| formula | symmetry | method | volume [Å³/atom] |
|---|---|---|---|
| WPN | P63mc | HSE06 | 12.2 |